Calculated properties

AgCuS (silver copper sulfide) (Cmcm, #63), Br substitutional on S, sublattice concentration 1/8
functional: r²SCAN+D3(BJ)+SOC
remark: doubtful: it includes the strain energy of another functional's geometry
substitution energy: 1.5 eV

CoBiS$_{2}$ (C2/m, #12)
functional: PET-OMat-S (machine-learned potential)
volume: 20 Å³ per atom

BaCaZnIn (F$\bar{4}$3m, #216), Na substitutional on Ca, sublattice concentration 1/8
functional: rev-vdW-DF2
remark: doubtful
density of states within about 0.4 eV of the Fermi level: 0.753 states/eV per atom

AsSeCl (P6$_{3}$mc, #186), isolated sheet, 3L
functional: LDA
remark: doubtful
ionization potential: 6.8 eV

SrAs (Immm, #71), (100) slab, 11.4 Å thick layer
functional: rev-vdW-DF2
remark: doubtful: it includes the strain energy of another functional's geometry
surface energy: 0.8 J/m²

Ti10Ga6C (P-31m), Ta substituting for Ti (site 1 of 3), 3.33% Ta
functional: HSE06
density of states within about 0.4 eV of the Fermi level: 0.582 states/eV per atom

CsCaP (P4/nmm), Sc substituting for Ca, 1 in 8
functional: r²SCAN
lattice constant a: 5.070 Å
lattice constant c: 8.008 Å
mean distance from the doped site to its 4 nearest neighbours: 2.667 Å
change in volume per atom: -1.667 %

AgSn4 (Ccce)
functional: r²SCAN
volume: 26 Å³ per atom

Ca$_{2}$LaAu$_{2}$ (P4/mbm, #127)
functional: PET-OMat-S (machine-learned potential)
shear modulus (Hill average): 15.00 GPa
Young's modulus (Hill average): 40.34 GPa
elastic constant C11: 60.15 GPa
elastic constant C12: 47.72 GPa
elastic constant C13: 32.16 GPa
elastic constant C33: 52.25 GPa

AuBi (P6$_{3}$/mmc, #194), (10$\bar{1}$0) slab, 7.9 Å thick layer
functional: GGA-PBEsol
remark: doubtful
density of states within about 0.2 eV of the Fermi level: 0.358 states/eV per atom

theta-alumina (C2/m, #12), Ge substitutional on O (site 2 of 3), sublattice concentration 1/36
functional: GGA-PBEsol
net spin moment of the cell: 2 μB
largest spin moment on one atom: 0.518 μB

cubic cadmium peroxide (Pa$\bar{3}$, #205), neutral interstitial Li, 24-atom simulation cell
functional: HSE06
calculated widest gap near the Fermi level: 2.209 eV
calculated gap between filled and empty levels: 2.209 eV
net spin moment of the cell: 1 μB
largest spin moment on one atom: 0.461 μB

La$_{3}$GeN (P4/mbm, #127), (100) slab, 3.5 Å thick layer
functional: r²SCAN+rVV10+SOC
work function: 2.6 eV

cubic hafnium(IV) nitride (I$\bar{4}$3d, #220), Ni substitutional on Hf, sublattice concentration 1/12
functional: r²SCAN+rVV10
remark: doubtful: the moment doesn't fit the electron count, so bands are partly filled on this k-mesh
net spin moment of the cell: 1.217 μB
largest spin moment on one atom: 1.016 μB

TaNi (P4/nmm, #129), (001) slab, 17.3 Å thick layer
functional: HISS+SOC
work function: 4.7 eV

mitrofanovite Pt$_{3}$Te$_{4}$ (R$\bar{3}$m, #166)
functional: v2-sregTM
density of states within about 0.4 eV of the Fermi level: 0.335 states/eV per atom

MgYSc$_{2}$O (P4/mmm, #123), neutral O-site vacancy, 30-atom cell, μ$_{i}$ = μ$_{i}$(pure element)
functional: r²SCAN
formation energy: 7.0 eV

Hf3ZrO2 (C2/m)
functional: GGA-PBEsol
longitudinal speed of sound in a polycrystal: 5.228 km/s
transverse speed of sound in a polycrystal: 3.060 km/s
elastic Debye temperature: 408.9 K

ZrPtSSe3 (Pm), sheet, 2 layers
functional: HSE06+D3
remark: doubtful
electron affinity: 4.6 eV

BaRuIrAs$_{2}$ (I$\bar{4}$m2, #119), (100) slab, 8.2 Å thick layer
functional: HSE06
work function: 4.0 eV

Sc$_{2}$MoGa$_{5}$ (I4mm, #107), neutral Sc-site vacancy, 32-atom cell, μ$_{i}$ = μ$_{i}$(pure element)
functional: HSE06
remark: doubtful: it includes the strain energy of another functional's geometry
formation energy: 1.8 eV

SrMnPdAs$_{2}$ (I$\bar{4}$m2, #119), (100) slab, 6.2 Å thick layer
functional: HSE06
net magnetic moment: 0.8 μB per atom

Hf$_{2}$Ti$_{2}$VN$_{5}$ (R$\bar{3}$m, #166), neutral N-site vacancy (next to 3 Ti and 3 V), 40-atom cell, μ$_{i}$ = μ$_{i}$(pure element)
functional: PET-OMAD-S (machine-learned potential)
formation energy: 2.0 eV

ZnSnO$_{3}$ (zinc metastannate) (Pnc2, #30)
functional: MACE-MPA-0+D3(BJ) (machine-learned potential)
bulk modulus: 170 GPa

wolframite-type scandium tantalate, Lu substitutional on Ta, 12.5% Lu doping
functional: GAM
net spin moment of the cell: 2 μB
largest spin moment on one atom: 0.553 μB

Sr$_{2}$ZnPAs (Cmc2$_{1}$, #36), (100) slab, 8.4 Å thick layer
functional: GGA-PBEsol
mean distance to the nearest neighbour: 2.597 Å
distance between the film's outermost nuclei: 6.629 Å
shortest distance between two atoms: 2.303 Å

In$_{3}$AlAsSb$_{3}$ (Amm2, #38), Si substitutional on Al, sublattice concentration 1/4
functional: r²SCAN+SOC
remark: doubtful: it includes the strain energy of another functional's geometry
substitution energy: 1.6 eV

TiMo$_{5}$Al$_{2}$ (R$\bar{3}$m, #166), neutral Al-site vacancy, 32-atom cell, μ$_{i}$ = μ$_{i}$(pure element)
functional: r²SCAN+SOC
remark: doubtful: it includes the strain energy of another functional's geometry
formation energy: 0.6 eV

MgZn$_{3}$STe$_{3}$ (Pm, #6)
functional: GGA-PBEsol
elastic Debye temperature: 229.7 K

Zr$_{3}$GeO$_{8}$ (I$\bar{4}$2m, #121), Ti substitutional on Zr (8-fold site), sublattice concentration 1/12
functional: HSEsol
calculated widest gap near the Fermi level: 4.211 eV
calculated gap between filled and empty levels: 4.211 eV

Hf3ZrRh2 (P4mm), W substituting for Zr, 1 in 4
functional: r²SCAN+SOC
density of states within about 0.4 eV of the Fermi level: 0.658 states/eV per atom

CaPtGe (P2$_{1}$/c, #14)
functional: HSE06
calculated band gap: 0.0 eV